Computed values

- AlBN$_2$ in P3m1: DFT (PBEsol) ε$_s$ 10.3